Simulation summary

| formula | space group | functional | result |
|---|---|---|---|
| NOPTh₂ | P3m1, trigonal | DFT (r2SCAN) | mean Bader basin volume (Th) 19.7 Å³; mean Bader basin volume (P) 28.1 Å³; mean Bader basin volume (O) 13.2 Å³; mean Bader basin volume (N) 16.1 Å³ |
| Mo₂NpO₆ | P4₂/mnm, tetragonal | r²SCAN+U | mean Bader basin volume (Np) 15.5 Å³; mean Bader basin volume (Mo) 11.4 Å³; mean Bader basin volume (O) 12.8 Å³ |